28% GaAs-alloyed GaP:Be (N_Be = 10^17.18 cm⁻³, T_growth = 900 °C, anion share = 0); r2SCAN (remark: in holes, at the solubility limit); log₁₀(doping limit/cm⁻³) 19.55
CaP3Ru6Si (P-6m2, no. 187); DFT-r2SCAN; density 8.25 g/cm^3; ΔE vs. competing phases 39 meV atom⁻¹; cohesive energy of the solid 5.66 eV per atom; density of states at the Fermi level 0.52 per eV per atom